DFT results

indium(II) selenide, two-dimensional (2D) nanosheet, biaxial in-plane strain ε = +3% by LDA -> frequency of the lowest Γ-point optical mode (negative values denote imaginary frequencies) 68.49 1/cm
vacancy-ordered double perovskite caesium hafnium chloride, lattice fixed to that of Cs₂GeCl₆ by PBE -> frequency of the lowest Γ-point optical mode (negative values denote imaginary frequencies) 40.87 1/cm, average electronic part of the relative permittivity 2.796, orientationally averaged refractive index in the long-wavelength limit 1.672, birefringence n_∥ − n_⊥ relative to the optic axis 0.000
cadmium strontium fluoride CdSr₃F₈ in C2/m by PET-MAD-S 1.6 (machine-learned potential) -> frequency of the lowest Γ-point optical mode (negative values denote imaginary frequencies) 81.26 1/cm
tungsten(IV) sulfide, two-dimensional (2D) nanosheet, +2% in-plane uniaxial strain perpendicular to the shortest lattice vector, other dimensions fixed by Stillinger-Weber (force field) -> frequency of the lowest Γ-point optical mode (negative values denote imaginary frequencies) 275.7 1/cm
Mo₂Se₃Te in P3m1, (0001) plane strained biaxially by +1.5%, remaining dimensions unchanged by PBE+D3(BJ) -> frequency of the lowest Γ-point optical mode (negative values denote imaginary frequencies) 28.12 1/cm
zirconium titanium nitride ZrTi₇N₄ in Amm2, -1% uniaxial strain parallel to [001] by PET-MAD-S 1.6 (machine-learned potential) -> frequency of the lowest Γ-point optical mode (negative values denote imaginary frequencies) 120.6 1/cm
titanium disulphide, two-dimensional (2D) nanosheet, lattice fixed to that of SnS₂ by PET-MAD-S 1.6 (machine-learned potential) -> frequency of the lowest Γ-point optical mode (negative values denote imaginary frequencies) -66.70 1/cm
Pt₃NiAl₄ intermetallic in R3, +1% (0001) biaxial strain by PET-OMAD-S (machine-learned potential) -> frequency of the lowest Γ-point optical mode (negative values denote imaginary frequencies) 88.67 1/cm